First-principles data

bare m-ZrO2(001), etch step *ZrBr + HBr(g) → *ZrBr-Br + H (on 1 O), where Br is shared with Zr (HBr splitting its H-Br bond; once the site has reacted with 1 HBr), cell area 1.07 nm² by RPBE//r2SCAN+rVV10 (remark: not checked against measurements; a lower path may exist; the saddle may be that of another motion; the surface is metastable, as it has a lower form) => ΔE‡ relative to the adsorbed reactants 0.06 eV, barrier height relative to the separated reactants 0.18 eV, reverse activation barrier 0.47 eV, ΔE‡_overall (maximum of E_j − E_i with state j after state i) 0.18 eV
rutile SnO2 (P42/mnm), N on O's site, in the growth that favours it most, with chemical potentials relative to the elements of -1.03 eV for N and -2.81 eV for O by r2SCAN with HSE06 band edges (remark: an unsure finite-size correction; not checked against measurements) => ΔE_f(q = +5) with the Fermi energy at the VBM -0.84 eV, ΔE_f(q = +4) with the Fermi energy at the VBM 0.48 eV
α-cristobalite SiO2(101) with 4.9 single silanols per nm², C atom (in a molecule with no bond to the surface; bonded to N and 3 C) of intact adsorbed tBuNH2, coverage 0.61 per nm² by r2SCAN ΔSCF on r2SCAN+rVV10 geometries (remark: not checked against measurements) => core-level C 1s binding-energy shift (relative to C bonded to N and 3 C in gaseous tBuNH2) 0.16 eV, initial-state part of the C 1s shift (relative to C bonded to N and 3 C in gaseous tBuNH2) 0.82 eV, final-state (screening) part of the C 1s shift (relative to C bonded to N and 3 C in gaseous tBuNH2) -0.66 eV
uncovered (110) face of tantalum, surface Ta atom (bonded to 10 Ta, and to O and Ru of the adsorbate; 0.1 Å above the adsorbate-free surface's top heavy atom) beside reacted RuO4 (split into ORu (on Ta) and 3 × O (on Ta)), adsorbed at an areal density of 0.81/nm² by r2SCAN ΔSCF on r2SCAN+rVV10 geometries (remark: its lab check passed, but had no case like this; other products may be lower) => BE(Ta 4f7/2) relative to the Fermi edge with single-line experimental calibration 22.46 eV, Ta 4f7/2 chemical shift referenced to the substrate's own Ta 4f7/2 line 0.89 eV, ΔBE_initial(Ta 4f7/2) vs. substrate peak 0.90 eV, final-state component of the Ta 4f7/2 CLS (referenced to the substrate line) -0.01 eV
amorphous Ga-Zn oxide (Ga:Zn = 5:1), O atom (bonded to 1 Ga and 2 Zn; 2.72 Å from the defect) at an O vacancy with one H 2.9 Å away (charge -1; as H on metal; the missing O was bonded to 3 Ga; the metals nearest to the vacant site are Ga at 1.5 Å, Ga at 1.6 Å, Ga at 2.1 Å, Ga at 3.1 Å and Ga at 3.5 Å) by DFT-r2SCAN (remark: not checked against measurements; a learned potential made the glass; metals trap two of the electrons; without the cell's charged background, about 0.2 eV higher per unit of positive charge; with the core hole its sign may differ) => initial-state O 1s core-level binding energy shift relative to the O average in the defect-free film -0.46 eV, O 1s binding energy shift in the initial-state approximation, relative to the same atom without the defect -0.01 eV
amorphous GaZnO_x (Ga/Zn = 1/5), O atom (of a hydroxyl; neighbours Ga at 1.93 Å (which has 4 O), Zn at 2.13 Å (4 O), Zn at 2.19 Å (4 O); H at 0.993 Å; 0.99 Å from the defect) at interstitial H (charge +1; as a hydroxyl; nearest metals Zn at 2.4 Å, Ga at 2.5 Å, Zn at 2.6 Å, Ga at 2.6 Å and Zn at 2.8 Å) by r2SCAN ΔSCF (remark: a learned potential made the glass; without the cell's charged background, about 0.2 eV higher per unit of positive charge) => oxygen 1s core-level binding energy minus its mean value in the film without defects 2.18 eV
Si-O bond breaking by H2O2(aq), without O-O scission, in SiO2 modeled as a SiF3-OSiH3 cluster, microsolvated by 3 extra waters, 1 mol/L etchant, associative route by DLPNO-CCSD(T)/CBS//B3LYP-D4 plus ωB97M-V/SMD solvation (remark: this method missed its lab check; the change with temperature is unreliable) => log10 of the pseudo-first-order Eyring rate constant per bond in s⁻¹ at 80 °C and 1 mol/L etchant 0.1
amorphous phase of In-Ga-Zn-O with 2:3:1 cation stoichiometry, O atom (bonded to 2 In and 2 Zn; 3.26 Å from the defect) at interstitial H (charge -1; as a hydroxyl; nearest metals Zn at 2.4 Å, In at 2.5 Å, In at 2.5 Å, Ga at 2.7 Å and Ga at 2.7 Å) by DFT-r2SCAN (remark: not checked against measurements; a learned potential made the glass; metals trap two of the electrons, and in HSE06 such forms are almost never as stable as charge +1; without the cell's charged background, about 0.2 eV higher per unit of positive charge; with the core hole its sign may differ) => initial-state O 1s core-level binding energy shift relative to the O average in the defect-free film 0.06 eV, O 1s binding energy shift in the initial-state approximation, relative to the same atom without the defect 0.02 eV
oxygen-deficient ZrO2 in the antipolar Pbca phase, with 3.12% of oxygen sites empty and no charge compensation, Zr32O62 supercell in its lowest-energy orientation, clamped to the +2% biaxially strained (111) plane of the polar phase by r2SCAN+rVV10 (remark: not checked against measurements) => total energy relative to the ferroelectric orthorhombic (Pca2_1) film -3.6 meV per formula unit
diamond cubic Si (Fd-3m), Au on Si's site next to interstitial vanadium (V, which isn't a vacancy), net spin 2 μB at charge 0 and 3 μB at charge -1 by DFT-r2SCAN => generalised configuration coordinate offset ΔQ between the 0 and -1 charge states 0.76 amu^½ Å, maximum ionic displacement between the 0 and -1 charge states 0.04 angstrom
2H-tungsten disulphide, molybdenum-hydrogen pair (Mo_{W}–H_{i}), 2H polytype, at the measured lattice, charge +1, Cs symmetry, local vibrational mode: the highest of 5 by DFT-HSE06 => harmonic vibrational frequency 1604 1/cm
interstitial O2 molecule in InGaZnO4 (amorphous, low density, 5.24 g/cm³), averaged over void-adjacent sites by DFT-HSE06 (remark: a learned potential made the glass; not checked against measurements; only 4 of 8 sites gave a value; it may sooner change its charge at most sites; a lower hop is often missed; one hop doesn't show how mobile it is; the sites that gave a value needn't be typical) => lowest single-jump migration energy E_m of O2 (charge 0) 2.03 eV
uncovered (110) face of tungsten, band of the Mo-Cl stretch of Cl bonded to Mo and W (mixed with the Mo-Cl stretch of Cl bonded to Mo and two W; one mode per cell) at the reacting site before the step MoCl3* → MoCl2* + Cl* (earlier: MoCl5 dissociates at its bond to Cl, then the fragment gives Cl to the face), 1.1 nm² surface cell by rev-vdW-DF2 (remark: not checked against measurements; one Cl had left the Mo atom beforehand, which the equation doesn't show) => surface-normal component of the infrared intensity per cell 0.2 km/mol
h-BN (P63/mmc), Be on B's site next to Be on B's site, at the measured lattice, charge -1, spin 1/2, about C2 symmetry, nucleus: B with 3 N at 1.41 to 1.44 Å, 1.41 Å from the atom with the most spin by r2SCAN on HSE06 geometries => ¹¹B quadrupolar coupling constant C_Q 3.90 MHz, spin-up minus spin-down electron count in the atom's Voronoi cell -0.001 electrons
TiN(111) capped by a complete NH layer occupying the next N layer's sites, reaction N-TiI3* + NH3 → N-TiI2(NH2)* + HI (co-reactant's ligand exchange; following N-H* + TiI4 → N-TiI3* + HI; the grafted Ti is bonded to one N and two NH of the surface), 0.93 nm² supercell by r2SCAN+rVV10 (remark: the reference surface isn't in its lowest form) => zero-point energy correction to the activation energy from the adsorbed state -0.19 eV, zero-point energy correction to the transition-state energy relative to the separated reactants -0.11 eV, zero-point energy correction to the adsorption energy before reaction 0.08 eV, zero-point vibrational energy (ZPVE) correction to the reaction energy between separated reactants and separated products -0.10 eV
reaction Ru(acac)3* → Ru(CH3C(O)CHC(CH2)O)(acac)2* + H* on Ru(10-15) predosed with 5.9 CO per nm², 1.69 nm² cell, acac: acetylacetonate by rev-vdW-DF2 (remark: this method missed its lab check on clean surfaces' barriers; any barrier to entering the layer is left out) => transition-state energy referenced to the vapour-phase reactant -4.14 eV
SiH4 adsorbed on Si-terminated PtSi(011) (axes b < a < c) precovered with 3.8 CH3 per nm², supercell area of 1.58 nm² by rev-vdW-DF2 => Bader charge on the adsorbate (net) -0.03 e, work function change upon adsorption, ΔΦ 0.06 eV, ω_max of the adsorbate (harmonic) 2174 1/cm
Ge(111) surface covered with adsorbed hydrogen, reaction GaCl3(g) + H* → GaCl2* + HCl(g) (exchange with a surface group; the two bonds swap partners) at a surface Ge atom, 1.25 nm² supercell by RPBE//r2SCAN+rVV10 (remark: not checked against measurements) => reactant adsorption energy (negative if bound) 0.00 eV, ΔE_rxn from the separated reactants to the separated products 0.29 eV, reaction energy excluding product desorption (separated reactants to adsorbed products) 0.40 eV, desorption energy of the volatile product -0.11 eV
bare Mo(110), Cl atom (bonded to W) of intact adsorbed WCl5, coverage 0.89 per nm² by PBEsol ΔSCF on r2SCAN+rVV10 geometries (remark: its lab check passed, but had no case like this; at best metastable, as a reacted form is lower; a charge-transfer final state, so the main line may lie higher) => BE(Cl 2p3/2) relative to the Fermi edge with single-line experimental calibration 197.41 eV
MoN (Pnma), interstitial Re by DFT-r2SCAN (remark: not checked against measurements; the perfect host can distort, which makes this less sure) => heat of solution of Re from bulk rhenium 8.36 eV
zirconium boride (ZrB2) (#191), structure type AlB2, tensile axis ∥ [10-10], other σ_ij = 0 by DFT-r2SCAN => volumetric strain at a tensile strain of 12.5% 7.3 %
Mo45Si30C25 (amorphous), melt-quenched, static structure by PBEsol + Kubo-Greenwood (remark: the same calculation in r2SCAN missed its lab check on glasses; some light atoms bonded to each other; a learned potential made the glass) => zero-temperature resistivity 207 μΩ cm
Mn substituting for Co at the coincidence interface of Si-terminated CoSi2(111) with N-terminated wurtzite AlN(000-1), one solute atom per 1.10 nm², matched at 9:13 surface cells, rotated by 13.9°, AlN strained by 0.7% and 0.7% by RPBE (remark: not checked against measurements; an idealized interface, with no sites tried inside the AlN) => minimum segregation energy over all sites, relative to a substitutional site in bulk CoSi2 (negative if bound) -1.09 eV
interstitial H in amorphous In2O3 (in cells of 150 atoms), 150-atom model no. 5, E_F = E_CBM, chemical potential from ½H2 by DD-PBE0 (remark: a learned potential made the glass; not checked against measurements) => defect formation energy at the lowest-energy site, q = +1 -1.30 eV, energy of formation at the most favourable site (charge -1, only the hydride included at -1) 1.31 eV, minimum formation energy across sites in the -1 charge state (O–H configuration with two electrons trapped nearby) 0.95 eV